| compound | symmetry | theory | result |
|---|---|---|---|
| tetragonal Ba2Pd3CuGe4 | No. 115 | DFT-r2SCAN | interband ε2 (3 eV) 6.1; interband ε2 (5 eV) 6.8 |
| tetragonal Sc4Mg3Zr | No. 123 | DFT-r2SCAN | net magnetic moment 0.00 μB per atom |
| triclinic Fr2Np3O8(TeO3)2 | No. 2 | DFT-r2SCAN | energy above hull 0.0 meV/atom; density 6.44 g/cm³; formation energy with spin-orbit coupling -2.410 eV/atom |
| monoclinic NaAlTeS | No. 9 | r2SCAN+rVV10 | nearest neighbours (Al–S) 2.25 Å; nearest neighbours (Al–Te) 2.62 Å; nearest neighbours (Na–S) 2.79 Å |
| monoclinic Sc2RhSi3 | No. 8 | DFT-r2SCAN | states at the Fermi level 0.57 per eV per atom |
| BaPd2Bi2 | I4/mmm | r2SCAN+rVV10 | permittivity at 633 nm (ε1) -1.8; permittivity at 633 nm (ε2) 13 |
| Ta3Mn8Al | P3m1 | DFT-r2SCAN | formation energy -0.10 eV per atom |
| La2Ag2In3 | Cmcm | DFT-r2SCAN | interband ε2 (3 eV) 7.7; interband ε2 (5 eV) 7.5 |